Simulation summary

orthorhombic Cr2IrB2 (Pnnm) by GGA-PBE -> volume 10 Å³/atom